Formula	Space group	System	Method	Smallest ħω of the three localized Ar modes in a rigid host lattice [meV]	Ar LVM energy (middle of 3 modes, fixed host) [meV]	Highest vibrational mode energy ħω of Ar (host atoms fixed) [meV]
Ni3Si	Pm-3m	Ar interstitial, Ar replaces Si, displaced Si sits on a Ni site, displaced Ni goes off-lattice (lowest-energy site), 11 Ni/1 Si neighbours	r2SCAN	22	25	33
Ru	P63/mmc	interstitial Ar, most stable site, Ar next to 4 Ru	r2SCAN	50	50	57